Calculated properties

With HSE12s, we obtain for In4SbBi3 (P-43m) a lowest zone-centre optic mode frequency (negative when imaginary) of 29.53 cm^-1. With DFT-PBEsol, we obtain for MgCd2ZnTe4 (R3m) a lowest zone-centre optic mode frequency (negative when imaginary) of 23.89 cm^-1.